Calculated properties

According to PBEsol, a (10-10) film of SnCu (about 11 Å thick) has a unit-cell parameter a of 4.123 Å, a b-axis length of 4.968 Å, an average nearest-neighbor distance of 2.560 Å and a thickness t measured between outermost atomic centres of 9.093 Å. At the rev-vdW-DF2 level, the Re_Mo defect in TiMoS4 (P-6m2, #187) (1 of 4 replaced) shows a unit-cell parameter a of 3.232 Å, a length of lattice vector c of 12.00 Å, a mean dopant-site bond length (CN = 6) of 2.408 Å and a per-atom volume change ΔV/V_0 of -1.320 %. According to PBE+D3(BJ), the As_S defect (site 1 of 2) in Sn2S2SeTe (P3m1, #156) (25% As doping) has a unit-cell parameter a of 3.803 Å, a mean dopant-site bond length (CN = 3) of 2.752 Å and a per-atom volume change ΔV/V_0 of -0.938 %. At the PBE level, the In_Bi defect (site 3 of 3) in CoBi3 (Pnma, #62) (8.33% In doping) shows a unit-cell parameter a of 8.859 Å, a b-axis length of 4.097 Å, a length of lattice vector c of 11.71 Å, an avg. dopant–NN distance of 2.812 Å and a per-atom volume change ΔV/V_0 of -1.464 %. According to PBEsol, Mn substituting for Ge (site 4 of 4) in SiGe7 (Cmm2) (under -1% of biaxial strain in the (110) plane, 1 in 28) has a unit-cell parameter a of 7.913 Å, a b-axis length of 8.048 Å, a length of lattice vector c of 5.595 Å, a mean dopant-site bond length (CN = 4) of 2.384 Å and a per-atom volume change ΔV/V_0 of 0.212 %. According to PBEsol, the S_C defect in Zr3CN (R3c, #161) (25% S doping) has a unit-cell parameter a of 5.722 Å, a length of lattice vector c of 15.95 Å, a mean dopant-site bond length (CN = 6) of 2.459 Å and a per-atom volume change ΔV/V_0 of 3.308 %. According to PBE, the Al_Zn defect in NaYZnN2 (I4mm, #107) (1 of 5 replaced) has a unit-cell parameter a of 3.531 Å, a length of lattice vector c of 12.43 Å, a mean dopant-site bond length (CN = 2) of 1.779 Å and a per-atom volume change ΔV/V_0 of 0.138 %. At the r2SCAN level, LuThAl6 (P-6m2) shows a unit-cell parameter a of 6.364 Å and a length of lattice vector c of 4.565 Å. According to r2SCAN, the Cu_Au defect (next to 9 Au and 3 Sn) in zeta′-Au5Sn (20% Cu doping) has a unit-cell parameter a of 5.033 Å, a length of lattice vector c of 14.33 Å, a mean dopant-site bond length (CN = 12) of 2.907 Å and a per-atom volume change ΔV/V_0 of -5.144 %. According to PBE, Zr (Cmcm, #63) (-1.5% biaxial strain in the (10-10) plane) has a unit-cell parameter a of 3.174 Å, a b-axis length of 5.688 Å and a length of lattice vector c of 5.096 Å. According to PBE, the Sn_Co defect in Na3CoO3 (I-43m, #217) (1 of 4 replaced) has a unit-cell parameter a of 9.612 Å, a mean dopant-site bond length (CN = 3) of 2.023 Å and a per-atom volume change ΔV/V_0 of 0.127 %. According to PBEsol, the Si_Sb defect in InGaAl2SbAs3 (Pm, #6) (1 of 4 replaced) has a unit-cell parameter a of 7.250 Å, a b-axis length of 4.059 Å, a length of lattice vector c of 7.249 Å, a mean dopant-site bond length (CN = 4) of 2.457 Å and a per-atom volume change ΔV/V_0 of -2.101 %.